[vdW-DF-cx] rhombohedral AlAuSr₂ (R3m): calculated VBM–CBM gap = 0.0 eV
[r2SCAN+D3(BJ)-ATM] monoclinic C₁₈Br₂F₁₀N₂S₂ (P2₁/c): calculated VBM–CBM gap = 2.3 eV
[HSE06+D3(BJ)] TaNb2MoS8 (Pmm2), at 1.5 GPa: calculated VBM–CBM gap = 0.0 eV
[DFT (PBEsol)] RbLiCuP (P21/m): calculated VBM–CBM gap = 0.4 eV
[HSE06 hybrid DFT] rhombohedral Co₁₂LaB₆ (R3̄m): calculated VBM–CBM gap = 0.0 eV
[HSE06 hybrid DFT] tetragonal Zn₂CdNi₂Se₅ (I4̄m2): calculated VBM–CBM gap = 0.0 eV
[HSE12] orthorhombic ZnCu₂GeSTe₃ (Amm2): calculated VBM–CBM gap = 0.0 eV
[r2SCAN meta-GGA] rutile MgF₂, +3% equibiaxial strain in (110): calculated VBM–CBM gap = 7.7 eV [measured: unstrained MgF2 (P42/mnm): band gap = 12.2 eV]
[HSE06 hybrid DFT] tetragonal Pd₄Zr₃As₄ (I4̄2m), using the Zr₃Pd₄Sb₄ cell parameters: calculated VBM–CBM gap = 0.8 eV
[TPSSh] hexagonal BTe₃O₃F₁₅ (P6₃/m), ε_biax = +3% in the (0001) plane, all other strains zero: calculated VBM–CBM gap = 5.8 eV
[DFT (PBEsol)] HfTiNi2Si2 (Amm2): calculated VBM–CBM gap = 0.0 eV
[HISS] orthorhombic Co₂MnCrZr₂ (Cmcm) (remark: doubtful: it relaxed to a cell whose proportions differ from the given one's by over 8%): calculated VBM–CBM gap = 0.0 eV
[HSE06 hybrid DFT] trigonal Hf₂CN₄ (P3̄m1), ε_biax = +3% in the (0001) plane, all other strains zero: calculated VBM–CBM gap = 3.4 eV
[DFT (PBEsol)] monoclinic SnCaK₂Se₄ (P2/m): calculated VBM–CBM gap = 0.0 eV
[HSE06 hybrid DFT] orthorhombic SnGe₃Si₆ (Imm2), sheared by +2.25% between the [001] and [010] axes: calculated VBM–CBM gap = 0.7 eV
[r2SCAN+rVV10] trigonal Ti₆CO₂ (P3̄1m): calculated VBM–CBM gap = 0.0 eV
[HSE06 hybrid DFT] monoclinic Ni₃HfSi₄ (Pm), -3% equibiaxial strain in (010): calculated VBM–CBM gap = 0.0 eV
[AM05] monoclinic InHg₂CuS₄ (Cm): calculated VBM–CBM gap = 0.0 eV
[r2SCAN meta-GGA] Ga3Al5P7As (R3m): calculated VBM–CBM gap = 1.8 eV
[WC] monoclinic Mg₂CaS₃ (C2/m): calculated VBM–CBM gap = 3.0 eV
[PBEsol+SOC] tetragonal Co₂CsSe₂ (I4/mmm): calculated VBM–CBM gap = 0.0 eV
[DFT-LDA] Mn2RuAuSb2 (P-4m2): calculated VBM–CBM gap = 0.0 eV
[MN15-L] triclinic C₂₀H₁₄F₄O₄ (P1̄), P = 1 GPa: calculated VBM–CBM gap = 2.7 eV
[DFT-LDA] orthorhombic Al₄PAs₃ (Amm2): calculated VBM–CBM gap = 1.2 eV